First-principles data

Within r2SCAN+rVV10//rev-vdW-DF2, CO2 adsorbate on NiAl(100), Al-terminated (remark: the same calculation in rev-vdW-DF2 missed its lab check) is found to have an adsorption energy E_ads (negative = bound) of -2.40 eV and a formation energy taking H2O(g), CH4(g) and H2(g) as reference states of -0.08 eV.
Cl-substituted hexagonal La2O3(0001), initially bare, with 5.8 O per nm² each swapped for 2 Cl (lateral cell area of 1.20 nm²) was studied in HSE06//r2SCAN+rVV10 (remark: a rebuilt layer, which a real surface needn't reach), where its E_v of the slab's upper half relative to E_vac equals -7.86 eV and its E_CBM − E_vac for the slab's top half equals -2.28 eV.
the product complex of the gas-phase ligand exchange WH2Cl4 + SiH4 → WH3Cl3 + SiH3Cl (singlet) was studied in ωB97X-V, where its r(Si–Cl) for the bond made in the reaction equals 2.06 Å and its Mayer bond index of the Si-Cl bond that the reaction creates equals 1.09.
An ordered monolayer of the carboxylic acid C12H25NO2 (R-COOH → RCOO* + ½ H2, R = 11-aminoundecyl) on bare (110) surface of RuAl was studied in optB88-vdW on rev-vdW-DF2 geometries (remark: not checked against measurements; r2SCAN+rVV10's magnetism here may be an artefact; a small difference, which magnifies errors), where its reaction energy per additional molecule as coverage goes from 3.19 to 3.99 nm⁻² (negative if favourable) equals -3.5 eV and its reaction energy per additional molecule as coverage goes from 3.99 to 5.32 nm⁻² (negative if favourable) equals -3.1 eV.
Within RPBE ΔSCF on r2SCAN+rVV10 geometries, an O atom (bonded to C and Al; accepting an H bond from N) of intact adsorbed AlMe2(OiPr) on TiN(111), with a full layer of NH in the places of the next N (coverage 1.08 per nm²) (remark: not checked against measurements; an idealized termination; the hole is probably overscreened in this small cell) is found to have a core-level O 1s binding-energy shift (relative to O bonded to C and Al in gaseous AlMe2(OiPr), after adding the adsorbate-free surface's work function) of -3.09 eV.
Within r2SCAN, a pair made of N incorporated on the O sublattice and a vacant In site in cubic In2O3 (In site type: 6 × O at mean 2.19 Å, spin polarization 1 μB at q = +1 and 2 μB at q = 0, metastable minimum used for q = +1) (remark: one charge is never the lowest (negative U)) is found to have a ΔQ in the one-dimensional configuration coordinate diagram (+1/0) of 4.24 amu^½ Å and a maximum atomic displacement between charge states +1 and 0 of 0.53 Å.
Within ωB97M-V//r2SCAN+rVV10, the reaction MnBr* + Cl* + HBr(g) → MnBr2* + HCl(g) at a top Mn atom (originally bonded to 5 Cl) on MnCl2(10-14) (lateral cell area of 1.58 nm²) (remark: not checked against measurements) is found to have a reaction energy of the ligand uptake step of -0.11 eV.
The reaction 1/2 Cl2(g) → Cl(surface) on Ge(111):Cl with one Cl on every top-layer Ge atom, plus 9.6 adsorbed Cl per nm² (lateral cell area of 1.25 nm²) was studied in RPBE//r2SCAN+rVV10 (remark: r2SCAN+rVV10 missed its lab check on metals; a rebuilt layer, which a real surface needn't reach), where its mean ΔE_rxn from zero up to this coverage equals -0.94 eV and its mean differential reaction energy over the coverage step from 6.4 per nm² to this coverage equals -0.98 eV.